Calculated properties

| formula | space group | case | theory | remark | result |
|---|---|---|---|---|---|
| amorphous Ga-Zn oxide (Ga:Zn = 1:2) | - | O atom (bonded to 3 Ga; 3.76 Å from the defect) at interstitial H (charge +1; as a hydroxyl; nearest metals Ga at 2.5 Å, Zn at 2.6 Å, Zn at 2.7 Å, Ga at 2.8 Å and Zn at 3.0 Å) | LAK on r²SCAN geometries | such values missed their lab check; a learned potential made the glass; includes a lasting rearrangement of the glass | ¹⁷O NMR quadrupolar coupling parameter C_Q 4.59 MHz |
| ZrB₂ (zirconium diboride) | P6/mmm, No. 191 | Snᵢ diffusion | optB86b-vdW on r²SCAN geometries | not checked against measurements; a lower path may be missing | migration barrier within the (001) plane 3.69 eV; upper-bound activation energy for migration in three dimensions 6.30 eV; diffusion barrier between interstitial sites, excluding paths that rest on a host atom's site 1.97 eV |
| the reaction SiBrCl3* → SiBrCl2* + Cl* on Si-terminated HfSi(210) (axes b < c < a) | - | - | RPBE//rev-vdW-DF2 | not checked against measurements | energy change of the surface reaction, each species adsorbed on its own -1.89 eV |
| Ir | Fm-3m | solute Cu on the (111) surface, unreconstructed, with the B step (close-packed, with a triangular microfacet), on the vicinal (332) surface with terraces 12.5 Å wide, one Cu per 8.1 Å of step, with Cu in place of a top-layer Ir atom at the step's foot | DFT (PBEsol) | converged only to about 0.04 eV | work function change relative to the clean surface -0.08 eV |
| B diffusion along the Σ11 (332)[1-10] symmetric tilt grain boundary in bcc W | - | - | DFT (PBEsol) | the same calculation in r2SCAN missed its lab check | ΔE_seg (reference: most stable solute site in bulk W, negative = segregation favored) -2.93 eV |
| the reaction SiH4* → SiH3* + H* on Si-terminated tetragonal MoSi2(112) precovered with 4.0 PF3 per nm² | - | 1.24 nm² cell | rev-vdW-DF2 | the layer has a lower arrangement that the search missed; the surface itself rearranges; counts from the reactant's rearranged layer; the top may be too high, as its layer is in a higher form than the reactant's; the search may have missed a lower arrangement of the layer | transition-state Si–H bond length for the bond being broken 1.72 angstrom; magnitude of the imaginary vibrational wavenumber at the saddle point, slab kept rigid 306 1/cm; net Bader charge on the adsorbate in the activated complex -0.13 e; ΔZPE‡ (forward) -0.04 eV |
| AlN (aluminum nitride) | - | Hf at the Al position paired with Be at the Al position, charge -1, spin 1/2, about C1 symmetry, nucleus: Al with 4 N at 1.87 to 1.92 Å, 2.97 Å from the atom with the most spin | hybrid DFT (HSE06) | - | ²⁷Al C_Q 2.78 MHz; EFG asymmetry (V_xx − V_yy)/V_zz 0.63; net spin within the atom's Voronoi cell 0.095 electrons; site-projected net spin of s character (PAW sphere) 0.001 electrons; p contribution to the site's PAW-sphere spin magnetisation 0.010 electrons; d-projected spin magnetization within the atom's PAW sphere 0.010 electrons |
| 4H-decorated Si vacancy near the Si₂N₂O/Si(001) interface | - | 3.5 Å on the silicon side of interface no. 1 | HISS | one site in one model; a broken-symmetry spin state; not checked against measurements | binding energy against dissociation into 4 free H atoms (positive = bound), with charge 0 conserved 13.30 eV; binding energy vs. 4 free H atoms (bound if > 0), Fermi energy at the valence-band maximum of Si 13.16 eV; E_b(4 H), free-atom reference, positive if bound, E_F = E_VBM + E_g/2 of Si 13.30 eV |
| O vacancy with added H near the amorphous La₂O₃/amorphous SiO₂ interface | - | 1.6 Å from interface 1 on the amorphous SiO₂ side | HISS | one site in one model; the passivant doesn't stay bonded at the defect; the defect moves or rebonds away from this site; an unsure charge correction; its depth differs with its charge; the same calculation in HSE06 missed its lab check | +3/+1 trap level above the valence band edge of amorphous La₂O₃ 3.17 eV |
| 4H-silicon carbide | P6₃mc, No. 186 | interstitial C paired with interstitial C, total magnetic moment 0 μB for q = +2 and 1 μB for q = +1 | DFT (r2SCAN) | such energies were too low in their lab check | E_em for electron capture at q = +2 (vertical, if radiative) 2.06 eV; vertical excitation energy from the VBM to the defect level, initial charge state +2 0.55 eV |
| initially bare Si(100), with buckled dimers (p(2×2)), then modified (added H: 13.5 per nm²) | - | recoil ejection of H from the surface, kick along the outward normal to the H atom, which has 1 H-Si bond to the surface and is outermost, 1.18 nm² cell at 0 K | RPBE on r²SCAN geometries | the same calculation in r2SCAN missed its lab check on differences between elements' cohesive energies | E_removal (neutral H to infinite separation, unrelaxed) 3.69 eV |
| gaseous NHBr2 | - | name: dibromoamine | binary-encounter-Bethe (BEB) theory on G0W0 levels//ωB97X-D3(BJ) | this method missed its lab check | maximum total EI cross section 10.7 Å² |
| Y dissolved interstitially in a-SiCN:H with 21% H | - | net charge 0, mean of per-cell minimum-energy sites | DFT (r2SCAN) | the glass is a bond-switching model; the guest binds to a flaw of the glass in some cells | net atomic charge of Y from Bader analysis 1.94 e; net magnetic moment (spin) 1 μB |
| a shorted capacitor of wurtzite AlN (0001) between Ti-ended TiN(111) electrodes | - | 8 cation planes thick, rock-salt TiN strained to fit the film, abrupt single-domain model, with 2/3 N added for each outermost cation at its top interface, polarized away from the top interface | TASK on r²SCAN+rVV10 geometries | not checked against measurements; an electrode reconstructed | electric field across the film thickness (negative when opposing the polarisation) -3.5 MV/cm |
| stibnite antimony trisulfide | - | C interstitial defect | r²SCAN+rVV10 | - | Bader charge of the C atom in charge state +4 -0.58 e; Bader charge of the C atom in charge state +2 -0.49 e; Bader charge of the C atom in charge state -2 -1.13 e |
| α-SiO₂ (cristobalite) (101) functionalized with 4.9 NH₂ groups per nm² | - | etch step (*O)3Si(NH2) + HF(g) → (*O)3SiF + NH3(g) (HF replacing NH2, with a neighbouring group of the surface as the proton's relay), supercell cross-section 1.63 nm² | HSE06-D3(BJ)//r²SCAN+rVV10 with a ωB97M-V cluster correction | r2SCAN+rVV10 missed its lab check on barriers; the surface is metastable, as it has a lower form | forward barrier from the adsorbed state 1.25 eV; ΔE‡ measured from the separated reactants 0.66 eV; E(TS) − E(adsorbed products) 1.73 eV |
| borosilicate glass (BSG) with 4 B atoms per 15 Si atoms (Si₃₀B₈O₇₂ cell) | - | reaction Si-O + NH3 → Si-NH2 + H-O of one molecule with one Si-O bond, bond with the minimum transition-state energy among those sampled | r²SCAN on r²SCAN+rVV10 geometries | barely checked against measurements; the glass is a bond-switching model; probably about 0.2 eV too low, to judge by coupled cluster on molecules | E_TS − E(lowest state of the molecule beside the bond) 0.57 eV |
| cation-codoped polar orthorhombic HfO₂ containing Y (6.25% of cation sites) and Nb (6.25% of cation sites) | - | in-plane cell vectors of the polar phase's (001) plane scaled by -2% biaxial strain, own orientation of lowest energy, one special quasi-random Hf₂₈Y₂Nb₂O₆₄ cell | r²SCAN+rVV10 | not checked against measurements | pseudocubic short-axis length 4.930 angstrom; pseudocubic lattice parameter b_pc, with a_pc ≤ b_pc ≤ c_pc 5.135 angstrom; longest pseudocubic lattice parameter 5.258 angstrom |
| (Ba, Mo):HfO₂, antipolar orthorhombic Pbca, Ba/(all cations) = 3.12%, Mo/(all cations) = 3.12% | - | zero pressure, one Hf₃₀BaMoO₆₄ SQS | r²SCAN+rVV10 | - | average Bader charge per Ba atom 1.53 e; average Bader charge per Hf atom 2.73 e; average Bader charge per Mo atom 2.85 e; average Bader charge per O atom -1.35 e |
| Mo (molybdenum) | Im-3m, No. 229 | randomly distributed Zn_Mo substitutional defects, N_defects/N_sites = 3.0/100 | DFT (PBEsol) | - | DOS at E_F 0.56 states/(eV atom) |
| clean m-HfO₂(001) | - | Si atom (in H7NSi3; bonded to 3 H and N) of reacted trisilylamine (split into H8NSi3 (on Hf and O) and H (on Hf)), 0.95 nm⁻² coverage | r²SCAN+rVV10 | the surface is metastable, as it has a lower form; other products may be lower | Si–H bond length 1.48 angstrom; Si–N bond length 1.76 angstrom; height above the topmost non-hydrogen atom of the adsorbate-free surface 3.0 angstrom |
| amorphous indium gallium zinc oxide with an atomic ratio of In:Ga:Zn = 1:2:1 | - | O atom (bonded to 1 In, 2 Ga and 1 Zn; to 2 Ga and 1 Zn without the defect; 3.82 Å from the defect) at interstitial H (charge -1; as a hydroxyl; nearest metals In at 2.6 Å, In at 2.6 Å, Ga at 2.7 Å, Ga at 2.8 Å and Ga at 3.0 Å) | LAK on r²SCAN geometries | such values missed their lab check; a learned potential made the glass; metals trap two of the electrons, and in HSE06 such forms are almost never as stable as charge +1; includes a lasting rearrangement of the glass | ¹⁷O NMR quadrupolar coupling parameter C_Q 2.82 MHz |
| ZnO (zinc oxide) | - | Sn at the Zn position paired with Ag at the Zn position, energetically preferred configuration in each charge state | hybrid DFT (HSE06) | not checked against measurements | lowest principal value of the defect elastic dipole, q = +2, Fermi energy at the valence-band maximum (expansion positive) 14.0 eV; P_2 (principal elastic dipole components ordered P_1 ≤ P_2 ≤ P_3, positive = expansive), q = +2, E_F = E_VBM 17.3 eV; P_max(q = +2, E_F = E_VBM), largest eigenvalue of the elastic dipole tensor (positive = expansion) 22.8 eV |
| beryllium in place of an tantalum atom in amorphous Ta₄₀W₃₅Si₂₅ | - | mean value over the sites sampled | RPBE on r²SCAN geometries | not checked against measurements; a learned potential made the glass; only 2 sites gave a value; sites were chosen for an easy hop of the host's atom | attractive interaction energy with a neighbouring Ta vacancy (negative if repulsive) -0.13 eV; ΔE‡ for the hop into a neighboring Ta vacancy 0.23 eV; Q − Q_self for the vacancy hop, with Ta as the self-diffusing atom (barrier difference less binding) -0.47 eV |
| organosilicate glass (SiCOH) in porous form (methyl:Si = 2:3, cell formula Si₂₇C₁₈O₄₅H₅₄) | - | reaction Si-O + H2S → Si-SH + H-O of one molecule with one Si-O bond, site selected for a low-energy activated complex, Si–O distance 1.63 Å, first shell of 3 O and 1 C for the attacked Si and 2 Si for the leaving O, Si–O–Si = 144° | rev-vdW-DF2 on r²SCAN+rVV10 geometries | the same calculation in r2SCAN+rVV10 missed its lab check on reaction energies; the glass is a bond-switching model | reaction energy relative to the gas-phase molecule and the pristine glass (negative = exothermic) 0.29 eV |
| abstraction W(CH₃)₆(g) + NH₂(g) → W(CH₂)(CH₃)₅(g) + NH₃(g) | - | - | r²SCAN-D4//ωB97X-D3(BJ) | the same calculation in ωB97M-V missed its lab check on transition metals' reaction enthalpies; a species has a lower, rearranged form | reaction enthalpy ΔH_r (298 K) -44.1 kJ mol⁻¹ |
| interstitial O in amorphous Ga-Zn oxide (Ga:Zn = 5:1) | - | at a site where it rests at charge 0 as a peroxide ion, with O bonded to Ga at 1.89 Å, and O bonded to Ga at 1.93 Å, Ga at 1.96 Å | HSE06 (relaxed in HSE06) | a learned potential made the glass; not checked against measurements, and a related check on crystals missed; the RPA puts such levels lower in energy; one site in one model | (0/2-) CTL below the CBM 1.48 eV |
| ordered Mg₀.₁₂₅Zn₀.₈₇₅Se | F-43m, No. 216 | Fe interstitial defect, ordered compound, μ_i set to the pure elements | rev-vdW-DF2 with HSE06 band edges | a lower state may be missing; not checked against measurements | midgap formation energy 2.54 eV; defect charge state q (E_F at midgap) 1 e |
| P63mc 4H-SiC with 1.56% substitution of C by S (7.6×10²⁰ cm⁻³) | - | periodic array of neutral dopants, hexagonal site beside 4 Si, at the undoped r2SCAN lattice, site symmetry m, no SOC | TASK on r²SCAN geometries | not checked against measurements; another form is close in energy, and other methods may prefer it; other states lie between the host-like edges | calculated change in the gap between the host-like VBM and CBM on doping -0.001 eV |
| amorphous gallium-zinc oxide (1:1 Ga:Zn) | - | O atom (bonded to 4 Zn at 1.95 to 2.04 Å), quenched sample no. 7, free of defects | DFT (r2SCAN) | such values missed their lab check; a learned potential made the glass | ¹⁷O NMR quadrupolar coupling parameter C_Q -2.91 MHz; electric-field-gradient (EFG) asymmetry η 0.47 |
| gallium and phosphorus co-doped Hf₀.₅Zr₀.₅O₂, monoclinic P21/c polymorph, 9.38% and 9.38% of cation sites respectively | - | zero pressure, one Hf₁₃Zr₁₃Ga₃P₃O₆₄ SQS | r²SCAN+rVV10 | - | volumetric mass density 7.245 g/cm³; effective infrared-active mode frequency 343 1/cm |
| Sr and Si co-doped wurtzite AlN (4.17% and 4.17% of cation sites, respectively) | - | zero stress, one Al₄₄Sr₂Si₂N₄₈ SQS supercell, coherent switching path through the planar layered-hexagonal structure | HSE06 on r²SCAN+rVV10 geometries | - | calculated band gap (at the transition state) 4.12 eV |